- MoSeTe (P-6m2, hexagonal), (0001)-plane biaxial strain: -2.25%: PBE+D3(BJ) relative change in the (0001) interplanar spacing 1.000 %